DFT results

Cs₃TlIn₂O₆ [C2/m]
functional: HSE06
remark: doubtful: it includes the strain energy of another functional's geometry
E_mix (ref. CsTlO₂ and CsInO₂, both R3̄m): 0.906 meV per atom